DFT results

ordered Sn0.2Si0.8 (Imm2)
functional: GFN1-xTB (tight binding)
volume per atom: 24 Å³/atom

La4RuIrAg2 (Pm)
functional: vdW-DF-C09
volume per atom: 25 Å³/atom